Formula & Symmetry & Method & Result \\
\hline
KPb₂LaCl₈ & Pmmm, #47 & r²SCAN shifted to the HSE06 gap+SOC & refractive index at 589 nm for light polarized along a 2.01; RI at 589 nm (along b) 2.03; refractive index nc at 589 nm 2.03 \\
Ba₂CuAgSb₂ & P6̄m2, #187 & r²SCAN+rVV10 shifted to the HSE06 gap & no(589 nm) 4.89; refractive index nc at 589 nm 4.37 \\
C₁₀H₁₅NO₂S & P2₁, #4 & r²SCAN+rVV10 shifted to the HSE06 gap & refractive index at 589 nm in a direction 9° from the a axis 1.65; RI at 589 nm (along b) 1.81; 589 nm index of refraction with vibration direction nearly normal to (001) 1.84 \\
SmSeCl & Pmmn & r²SCAN+rVV10 shifted to the HSE06 gap & refractive index at 589 nm for light polarized along a 2.28; RI at 589 nm (along b) 2.51; refractive index nc at 589 nm 2.16 \\
CaBi₇Ti₆O₂₄ & P1, #1 & r²SCAN shifted to the HSE06 gap & real part of the refractive index at 589 nm with the electric field 45° off the b axis 2.56; refractive index (589 nm, 35° from c) 2.61; refractive index at 589 nm in a direction 35° from the a axis 2.74 \\
Rb₃TaBr₂F₆ & C2/m, #12 & r²SCAN shifted to the HSE06 gap & refractive index at 589 nm for light polarized along a 1.48; RI at 589 nm (along b) 1.49; refractive index nc at 589 nm 1.50 \\
Na₆UO₆ & R3̄, #148 & r²SCAN shifted to the HSE06 gap+SOC & no(589 nm) 1.75; refractive index nc at 589 nm 1.77 \\
C₁₁H₁₀Cl₂CuIN₂S₂ & P1̄, #2 & r²SCAN+rVV10 shifted to the HSE06 gap & real part of the refractive index at 589 nm with the electric field 51° off the b axis 1.86; real part of the refractive index at 589 nm with the electric field 40° off the b axis 1.94; refractive index (589 nm, 38° from c) 2.03 \\